Relaxed structures from a DFT study of interstitial Cu at the threading edge (a-type) dislocation in ZnO (P63mc)

They can include metastable forms and reference structures, such as a clean host or a free molecule. Learned potentials proposed many of the starting structures, and made any amorphous part.

The defect in the dipole's cell (CuO340Zn340, charge +1), relaxed in r2SCAN:
681
Lattice="27.3351 0 0 1.646 28.0585 -0.0001 0 0 10.4225" pbc="T T T"
Zn 16.332 0.218 0.002
Zn 19.707 0.184 0.014
Zn 23.115 0.273 0.006
Zn 26.57 0.452 0.001
Zn 21.397 2.921 -0.001
Zn 21.258 14.124 0.008
Zn 24.289 14.33 0.001
Zn 19.72 16.93 0.015
Zn 22.727 17.097 0.024
Zn 25.694 17.421 0.009
Zn 1.39 17.624 -0.001
Zn 23.996 20.238 0.034
Zn 27.052 20.405 0.02
Zn 2.861 20.514 0.002
Zn 24.962 23.009 0.014
Zn 28.359 23.189 0.006
Zn 19.657 25.489 0.03
Zn 23.076 25.555 0.032
Zn 16.22 25.66 0.003
Zn 26.543 25.767 0.018
Zn 2.641 25.937 0.003
Zn 21.427 22.707 0.084
Zn 21.139 19.752 0.232
O 18.298 19.876 1.832
O 11.881 8.741 1.949
O 3.206 9.028 1.925
O 8.921 9.012 1.923
O 6.067 9.31 1.874
O 13.595 11.565 1.945
O 1.512 11.814 1.94
O 10.611 11.813 1.934
O 4.502 12.071 1.918
O 7.63 12.067 1.915
O 18.197 14.168 1.948
O 15.18 14.38 1.939
O 12.191 14.634 1.942
O 2.946 14.843 1.943
O 9.177 14.845 1.936
O 6.064 14.921 1.936
O 16.732 17.16 1.928
O 13.762 17.461 1.946
O 10.73 17.643 1.946
O 7.626 17.739 1.948
O 12.354 20.434 1.948
O 17.46 22.94 1.884
O 14.221 23.129 1.933
O 16.339 0.19 1.996
O 19.704 0.154 2.006
O 23.125 0.262 1.996
O 12.91 0.373 1.984
O 26.573 0.433 1.99
O 2.68 0.619 1.989
O 9.475 0.589 1.984
O 6.078 0.683 1.989
O 18.031 2.89 1.984
O 21.394 2.897 1.987
O 14.663 2.97 1.981
O 24.804 3.004 1.984
O 0.915 3.182 1.985
O 11.241 3.153 1.98
O 4.374 3.419 1.997
O 7.792 3.403 1.994
O 19.716 5.627 1.974
O 16.393 5.666 1.971
O 23.05 5.665 1.975
O 13.047 5.781 1.969
O 26.426 5.789 1.973
O 2.525 6.015 1.977
O 9.634 6 1.973
O 6.085 6.374 2.007
O 21.314 8.449 1.964
O 18.13 8.455 1.962
O 24.482 8.545 1.963
O 14.972 8.558 1.956
O 27.586 8.739 1.955
O 19.723 11.285 1.959
O 22.816 11.348 1.962
O 16.634 11.367 1.952
O 25.86 11.547 1.957
O 21.252 14.153 1.963
O 24.268 14.357 1.964
O 27.261 14.618 1.955
O 19.726 16.972 1.96
O 22.702 17.156 1.979
O 25.682 17.427 1.974
O 1.38 17.632 1.962
O 4.488 17.737 1.953
O 24.016 20.227 1.994
O 15.409 20.289 1.959
O 27.062 20.406 1.983
O 2.865 20.513 1.967
O 9.224 20.525 1.953
O 6.047 20.554 1.959
O 25.059 23.027 1.995
O 10.966 23.238 1.959
O 28.389 23.185 1.984
O 4.374 23.277 1.974
O 7.679 23.294 1.967
O 19.663 25.441 2.035
O 23.11 25.578 2.023
O 16.203 25.664 1.995
O 26.556 25.758 2.004
O 2.644 25.925 1.988
O 12.771 25.875 1.976
O 6.028 26.008 1.981
O 9.393 25.991 1.977
O 21.111 20.034 2.084
O 21.747 22.816 2.066
Zn 19.712 2.049 2.609
Zn 16.329 2.085 2.603
Zn 23.126 2.149 2.607
Zn 12.909 2.26 2.599
Zn 26.568 2.317 2.604
Zn 2.691 2.508 2.604
Zn 9.465 2.478 2.6
Zn 6.079 2.572 2.606
Zn 14.695 4.85 2.595
Zn 18.045 4.769 2.6
Zn 21.391 4.777 2.602
Zn 24.765 4.88 2.6
Zn 11.3 5.029 2.594
Zn 0.849 5.055 2.599
Zn 4.33 5.296 2.617
Zn 7.833 5.28 2.615
Zn 16.519 7.53 2.598
Zn 19.719 7.494 2.601
Zn 22.927 7.529 2.602
Zn 13.364 7.63 2.593
Zn 26.099 7.635 2.6
Zn 1.844 7.794 2.595
Zn 10.292 7.786 2.59
Zn 4.749 8.088 2.619
Zn 7.376 8.063 2.607
Zn 18.151 10.309 2.599
Zn 21.289 10.302 2.603
Zn 15.045 10.412 2.592
Zn 24.407 10.398 2.602
Zn 12.007 10.594 2.583
Zn 27.456 10.59 2.592
Zn 3.105 10.867 2.575
Zn 9.022 10.854 2.569
Zn 6.065 11.111 2.56
Zn 19.716 13.125 2.602
Zn 16.613 13.21 2.589
Zn 22.83 13.189 2.606
Zn 13.591 13.413 2.581
Zn 25.865 13.395 2.597
Zn 1.522 13.659 2.587
Zn 10.602 13.66 2.576
Zn 4.531 13.899 2.584
Zn 7.595 13.895 2.58
Zn 18.156 15.994 2.591
Zn 21.275 15.976 2.613
Zn 15.138 16.216 2.582
Zn 24.299 16.195 2.612
Zn 12.171 16.483 2.583
Zn 27.281 16.464 2.602
Zn 2.973 16.684 2.597
Zn 9.143 16.686 2.587
Zn 6.059 16.762 2.591
Zn 19.726 18.777 2.622
Zn 16.719 18.973 2.568
Zn 22.663 18.982 2.646
Zn 13.809 19.31 2.584
Zn 25.613 19.272 2.624
Zn 1.336 19.481 2.608
Zn 10.756 19.492 2.587
Zn 4.47 19.588 2.597
Zn 7.627 19.59 2.591
Zn 23.49 22.016 2.613
Zn 15.733 22.13 2.588
Zn 26.769 22.248 2.608
Zn 12.561 22.282 2.583
Zn 2.739 22.371 2.6
Zn 6.032 22.414 2.594
Zn 9.308 22.383 2.588
Zn 21.43 24.702 2.633
Zn 17.868 24.756 2.604
Zn 24.885 24.89 2.623
Zn 14.427 24.985 2.587
Zn 4.358 25.146 2.601
Zn 11.051 25.104 2.59
Zn 28.313 25.055 2.609
Zn 7.706 25.161 2.596
Zn 19.657 27.371 2.615
Zn 23.091 27.472 2.615
Zn 16.222 27.552 2.603
Zn 26.539 27.642 2.611
Zn 2.649 27.807 2.605
Zn 12.786 27.756 2.597
Zn 6.039 27.886 2.603
Zn 9.4 27.869 2.6
Zn 18.418 21.543 2.672
Cu 20.684 21.91 3.33
O 10.3 7.775 4.548
O 4.737 7.989 4.536
O 7.393 7.981 4.531
O 12.008 10.587 4.549
O 9.021 10.842 4.53
O 3.109 10.854 4.533
O 6.065 11.095 4.505
O 13.59 13.414 4.549
O 10.595 13.652 4.543
O 4.538 13.887 4.538
O 7.59 13.884 4.535
O 18.15 15.992 4.548
O 15.161 16.238 4.549
O 9.143 16.68 4.55
O 16.841 19.046 4.53
O 19.165 21.647 4.476
O 16.329 2.095 4.592
O 19.712 2.064 4.597
O 23.124 2.17 4.594
O 12.914 2.266 4.588
O 26.565 2.335 4.592
O 2.689 2.515 4.596
O 9.47 2.478 4.593
O 6.081 2.568 4.598
O 18.046 4.78 4.581
O 21.389 4.792 4.582
O 14.699 4.861 4.578
O 24.761 4.898 4.581
O 11.305 5.036 4.58
O 0.845 5.067 4.583
O 4.336 5.285 4.603
O 7.827 5.271 4.6
O 16.523 7.535 4.565
O 19.719 7.501 4.569
O 22.924 7.536 4.569
O 13.37 7.63 4.557
O 26.096 7.637 4.563
O 1.841 7.785 4.552
O 18.15 10.311 4.562
O 21.29 10.304 4.567
O 15.043 10.409 4.556
O 24.411 10.394 4.565
O 27.461 10.581 4.556
O 19.717 13.126 4.563
O 16.606 13.209 4.552
O 22.84 13.183 4.568
O 25.878 13.385 4.563
O 1.533 13.65 4.551
O 21.29 15.966 4.569
O 24.315 16.182 4.576
O 12.176 16.479 4.551
O 27.285 16.46 4.57
O 2.977 16.677 4.559
O 6.059 16.756 4.552
O 19.741 18.741 4.564
O 22.694 18.951 4.598
O 13.862 19.308 4.554
O 25.595 19.278 4.595
O 1.328 19.477 4.579
O 10.779 19.489 4.559
O 4.469 19.586 4.568
O 7.634 19.588 4.562
O 23.429 22.028 4.646
O 15.974 22.095 4.576
O 12.64 22.276 4.575
O 26.75 22.25 4.607
O 2.733 22.374 4.588
O 6.038 22.418 4.578
O 9.335 22.384 4.574
O 17.91 24.719 4.606
O 24.877 24.894 4.625
O 14.46 24.953 4.583
O 11.069 25.101 4.58
O 28.307 25.065 4.601
O 4.357 25.155 4.589
O 7.713 25.167 4.583
O 19.661 27.376 4.612
O 16.235 27.542 4.598
O 23.089 27.493 4.612
O 26.534 27.658 4.603
O 2.645 27.82 4.596
O 12.799 27.751 4.59
O 6.04 27.895 4.592
O 9.407 27.872 4.589
O 21.441 24.703 4.652
Zn 6.08 6.404 5.122
Zn 6.069 9.29 5.143
Zn 16.335 0.22 5.216
Zn 19.703 0.192 5.224
Zn 23.135 0.303 5.225
Zn 12.913 0.389 5.207
Zn 26.579 0.462 5.215
Zn 2.683 0.633 5.209
Zn 9.48 0.596 5.204
Zn 6.082 0.687 5.207
Zn 18.027 2.915 5.21
Zn 21.396 2.925 5.209
Zn 14.659 2.993 5.201
Zn 24.809 3.032 5.207
Zn 0.919 3.203 5.202
Zn 11.24 3.17 5.197
Zn 4.378 3.416 5.202
Zn 7.791 3.402 5.199
Zn 19.715 5.639 5.2
Zn 16.389 5.677 5.194
Zn 23.054 5.676 5.196
Zn 13.038 5.791 5.181
Zn 26.437 5.799 5.185
Zn 2.545 6.027 5.164
Zn 9.616 6.01 5.161
Zn 21.314 8.445 5.203
Zn 18.129 8.453 5.2
Zn 24.484 8.537 5.201
Zn 14.972 8.553 5.194
Zn 11.883 8.732 5.188
Zn 27.588 8.728 5.195
Zn 3.216 9.017 5.179
Zn 8.919 9.002 5.176
Zn 19.721 11.274 5.208
Zn 22.823 11.331 5.21
Zn 16.626 11.358 5.199
Zn 25.871 11.53 5.202
Zn 13.589 11.558 5.19
Zn 1.522 11.8 5.188
Zn 10.605 11.8 5.181
Zn 4.51 12.056 5.177
Zn 7.624 12.051 5.174
Zn 18.183 14.148 5.205
Zn 21.261 14.12 5.218
Zn 24.292 14.327 5.213
Zn 15.17 14.381 5.191
Zn 12.176 14.62 5.186
Zn 27.28 14.603 5.201
Zn 2.96 14.83 5.194
Zn 9.167 14.832 5.187
Zn 6.066 14.911 5.189
Zn 19.72 16.901 5.213
Zn 22.736 17.09 5.241
Zn 16.74 17.192 5.191
Zn 13.753 17.449 5.195
Zn 25.704 17.416 5.221
Zn 1.395 17.621 5.213
Zn 10.723 17.633 5.196
Zn 4.495 17.731 5.204
Zn 7.624 17.733 5.198
Zn 15.443 20.267 5.189
Zn 12.374 20.422 5.203
Zn 27.074 20.403 5.233
Zn 2.872 20.514 5.217
Zn 9.233 20.522 5.203
Zn 6.052 20.554 5.206
Zn 14.329 23.094 5.22
Zn 11.004 23.233 5.203
Zn 28.393 23.198 5.23
Zn 4.38 23.286 5.212
Zn 7.693 23.298 5.205
Zn 19.668 25.491 5.235
Zn 16.219 25.664 5.207
Zn 26.568 25.788 5.229
Zn 2.651 25.944 5.216
Zn 12.788 25.872 5.202
Zn 6.034 26.018 5.208
Zn 9.403 25.995 5.203
Zn 18.381 19.942 5.297
Zn 24.033 20.224 5.275
Zn 17.711 22.885 5.286
Zn 25.071 23.044 5.275
Zn 23.139 25.643 5.257
Zn 21.157 19.729 5.384
Zn 21.851 22.945 5.38
O 3.206 9.028 7.136
O 8.922 9.012 7.135
O 6.067 9.31 7.086
O 10.612 11.816 7.146
O 4.502 12.072 7.13
O 7.63 12.068 7.127
O 9.179 14.847 7.148
O 6.064 14.923 7.149
O 15.466 20.283 7.145
O 16.338 0.193 7.207
O 19.709 0.16 7.214
O 23.115 0.247 7.214
O 12.922 0.356 7.198
O 26.567 0.424 7.204
O 2.678 0.613 7.202
O 9.485 0.575 7.197
O 6.082 0.676 7.201
O 18.031 2.89 7.197
O 21.397 2.898 7.197
O 14.661 2.97 7.192
O 24.801 2.998 7.197
O 11.244 3.146 7.193
O 0.914 3.178 7.197
O 4.374 3.415 7.209
O 7.795 3.397 7.206
O 19.716 5.627 7.186
O 16.392 5.667 7.183
O 23.052 5.665 7.186
O 13.047 5.782 7.181
O 26.426 5.787 7.185
O 2.524 6.014 7.189
O 9.636 5.998 7.185
O 6.087 6.372 7.219
O 21.314 8.45 7.176
O 18.13 8.457 7.173
O 24.483 8.546 7.174
O 14.973 8.561 7.168
O 11.882 8.745 7.161
O 27.585 8.74 7.167
O 19.723 11.288 7.17
O 16.635 11.373 7.164
O 22.816 11.35 7.174
O 13.599 11.575 7.159
O 25.858 11.552 7.169
O 1.511 11.816 7.153
O 18.199 14.177 7.16
O 21.252 14.154 7.173
O 15.192 14.406 7.157
O 24.263 14.366 7.177
O 12.195 14.64 7.153
O 27.257 14.624 7.167
O 2.944 14.846 7.155
O 19.732 16.966 7.158
O 16.769 17.226 7.152
O 22.686 17.176 7.195
O 25.67 17.439 7.186
O 13.776 17.471 7.16
O 1.373 17.637 7.176
O 10.738 17.646 7.159
O 4.487 17.739 7.166
O 7.629 17.741 7.161
O 18.415 20.079 7.215
O 21.079 20.072 7.227
O 23.965 20.245 7.227
O 12.391 20.427 7.165
O 27.034 20.407 7.194
O 2.855 20.513 7.181
O 9.24 20.523 7.168
O 6.049 20.553 7.173
O 17.858 22.819 7.239
O 24.95 22.993 7.25
O 14.387 23.064 7.193
O 11.022 23.218 7.18
O 28.354 23.173 7.207
O 4.369 23.271 7.19
O 7.695 23.286 7.182
O 19.675 25.48 7.23
O 23.075 25.544 7.245
O 16.245 25.623 7.197
O 26.538 25.74 7.215
O 12.803 25.843 7.189
O 2.638 25.916 7.201
O 6.031 26.001 7.194
O 9.407 25.978 7.189
O 21.472 22.778 7.265
Zn 16.326 2.086 7.815
Zn 19.715 2.051 7.82
Zn 23.122 2.139 7.821
Zn 12.912 2.247 7.809
Zn 26.566 2.31 7.817
Zn 2.691 2.503 7.816
Zn 9.469 2.468 7.811
Zn 6.081 2.567 7.818
Zn 14.694 4.849 7.807
Zn 18.044 4.769 7.812
Zn 21.392 4.777 7.813
Zn 24.764 4.877 7.812
Zn 11.301 5.024 7.805
Zn 0.848 5.052 7.811
Zn 4.331 5.294 7.828
Zn 7.835 5.276 7.826
Zn 16.519 7.531 7.81
Zn 19.719 7.494 7.813
Zn 22.927 7.53 7.814
Zn 13.364 7.631 7.805
Zn 26.099 7.633 7.811
Zn 1.844 7.793 7.806
Zn 10.293 7.786 7.801
Zn 4.749 8.089 7.831
Zn 7.376 8.062 7.818
Zn 18.15 10.311 7.811
Zn 21.289 10.304 7.815
Zn 15.046 10.415 7.804
Zn 24.407 10.399 7.814
Zn 12.011 10.6 7.794
Zn 27.455 10.592 7.803
Zn 3.104 10.868 7.786
Zn 9.024 10.854 7.78
Zn 6.066 11.111 7.772
Zn 19.715 13.128 7.814
Zn 16.615 13.216 7.802
Zn 22.83 13.19 7.818
Zn 13.602 13.428 7.792
Zn 25.86 13.401 7.808
Zn 1.52 13.662 7.798
Zn 10.607 13.664 7.787
Zn 4.531 13.901 7.795
Zn 7.597 13.897 7.791
Zn 18.157 16.003 7.804
Zn 21.275 15.974 7.831
Zn 24.287 16.207 7.822
Zn 15.174 16.254 7.791
Zn 12.186 16.491 7.794
Zn 27.27 16.472 7.813
Zn 2.968 16.688 7.808
Zn 9.15 16.69 7.798
Zn 6.06 16.766 7.802
Zn 19.737 18.758 7.817
Zn 16.837 19.064 7.796
Zn 13.873 19.325 7.798
Zn 25.575 19.285 7.837
Zn 1.316 19.488 7.819
Zn 10.783 19.498 7.799
Zn 4.466 19.592 7.808
Zn 7.636 19.594 7.802
Zn 19.653 21.686 7.765
Zn 16.047 22.075 7.764
Zn 26.709 22.245 7.826
Zn 12.658 22.276 7.784
Zn 2.723 22.371 7.812
Zn 6.037 22.415 7.804
Zn 9.34 22.383 7.797
Zn 17.921 24.717 7.81
Zn 14.466 24.945 7.799
Zn 24.863 24.874 7.844
Zn 28.303 25.047 7.824
Zn 4.357 25.142 7.814
Zn 11.07 25.091 7.802
Zn 7.713 25.157 7.808
Zn 19.659 27.384 7.83
Zn 23.078 27.45 7.838
Zn 16.235 27.519 7.813
Zn 26.533 27.627 7.826
Zn 12.797 27.732 7.806
Zn 2.646 27.8 7.817
Zn 6.041 27.881 7.815
Zn 9.406 27.859 7.811
Zn 22.609 19.002 7.87
Zn 23.284 22.002 7.862
Zn 21.379 24.665 7.881
O 4.737 7.989 9.747
O 7.393 7.981 9.743
O 9.022 10.843 9.741
O 3.108 10.854 9.745
O 6.065 11.095 9.716
O 4.537 13.888 9.749
O 7.59 13.884 9.746
O 16.329 2.095 9.805
O 19.715 2.057 9.809
O 23.118 2.15 9.807
O 12.914 2.266 9.798
O 26.561 2.328 9.803
O 2.687 2.512 9.807
O 9.47 2.478 9.802
O 6.08 2.568 9.809
O 18.047 4.778 9.792
O 21.39 4.788 9.794
O 14.699 4.86 9.789
O 24.759 4.89 9.793
O 11.305 5.036 9.79
O 0.843 5.064 9.795
O 4.335 5.285 9.814
O 7.827 5.271 9.81
O 16.523 7.534 9.776
O 19.72 7.5 9.78
O 22.924 7.535 9.78
O 13.371 7.631 9.769
O 26.095 7.635 9.774
O 1.84 7.785 9.763
O 10.301 7.776 9.759
O 18.15 10.311 9.774
O 21.29 10.304 9.778
O 15.045 10.411 9.767
O 24.41 10.394 9.776
O 12.009 10.589 9.76
O 27.459 10.581 9.767
O 19.716 13.128 9.774
O 16.611 13.214 9.763
O 22.836 13.185 9.779
O 13.596 13.42 9.759
O 25.875 13.386 9.774
O 1.53 13.651 9.763
O 10.597 13.653 9.754
O 18.162 16.003 9.759
O 21.278 15.969 9.785
O 24.307 16.185 9.784
O 15.181 16.252 9.757
O 12.183 16.481 9.763
O 27.277 16.464 9.781
O 2.973 16.68 9.77
O 9.145 16.681 9.761
O 6.058 16.758 9.763
O 19.778 18.754 9.756
O 22.655 18.956 9.815
O 16.877 19.079 9.754
O 13.885 19.315 9.773
O 25.57 19.282 9.806
O 1.312 19.481 9.79
O 10.786 19.49 9.771
O 4.463 19.588 9.779
O 7.634 19.59 9.773
O 19.523 21.795 9.843
O 16.002 22.083 9.768
O 26.7 22.248 9.818
O 12.643 22.276 9.774
O 2.716 22.376 9.798
O 6.032 22.419 9.787
O 9.334 22.384 9.78
O 17.908 24.744 9.816
O 24.851 24.878 9.836
O 14.463 24.962 9.793
O 11.069 25.103 9.79
O 28.293 25.06 9.812
O 4.351 25.154 9.8
O 7.711 25.168 9.793
O 19.662 27.374 9.831
O 23.071 27.439 9.83
O 16.234 27.54 9.806
O 26.525 27.642 9.815
O 2.64 27.816 9.807
O 12.798 27.75 9.797
O 6.038 27.893 9.803
O 9.405 27.872 9.799
O 23.26 22.008 9.867
O 21.374 24.6 9.889
Zn 6.079 6.404 10.333
Zn 18.456 20.081 10.303
Zn 17.783 22.854 10.318
Zn 12.912 0.387 10.414
Zn 2.679 0.63 10.419
Zn 9.48 0.594 10.412
Zn 6.081 0.686 10.417
Zn 18.03 2.912 10.419
Zn 14.658 2.992 10.412
Zn 24.802 3.022 10.416
Zn 0.915 3.199 10.412
Zn 11.24 3.169 10.407
Zn 4.376 3.415 10.412
Zn 7.791 3.401 10.409
Zn 19.716 5.638 10.41
Zn 16.39 5.676 10.405
Zn 23.054 5.675 10.408
Zn 13.038 5.791 10.391
Zn 26.434 5.795 10.396
Zn 2.543 6.025 10.375
Zn 9.616 6.01 10.372
Zn 21.314 8.446 10.414
Zn 18.129 8.454 10.411
Zn 24.484 8.537 10.411
Zn 14.973 8.554 10.405
Zn 11.884 8.734 10.398
Zn 27.586 8.727 10.405
Zn 3.215 9.017 10.39
Zn 8.919 9.003 10.386
Zn 6.069 9.29 10.354
Zn 19.721 11.276 10.419
Zn 22.822 11.333 10.421
Zn 16.628 11.362 10.41
Zn 25.87 11.531 10.412
Zn 13.591 11.562 10.398
Zn 1.52 11.801 10.399
Zn 10.606 11.801 10.392
Zn 4.51 12.056 10.387
Zn 7.624 12.051 10.384
Zn 18.187 14.159 10.415
Zn 15.177 14.394 10.395
Zn 12.179 14.621 10.396
Zn 27.278 14.605 10.41
Zn 2.958 14.832 10.405
Zn 9.168 14.833 10.397
Zn 6.065 14.912 10.399
Zn 16.762 17.222 10.389
Zn 13.764 17.452 10.4
Zn 10.727 17.633 10.404
Zn 4.493 17.732 10.413
Zn 7.625 17.733 10.407
Zn 15.469 20.276 10.411
Zn 12.385 20.425 10.404
Zn 9.237 20.522 10.41
Zn 6.05 20.554 10.415
Zn 14.353 23.085 10.371
Zn 11.01 23.23 10.402
Zn 4.369 23.283 10.419
Zn 7.692 23.296 10.411
Zn 12.79 25.871 10.411
Zn 6.03 26.016 10.418
Zn 9.402 25.994 10.413
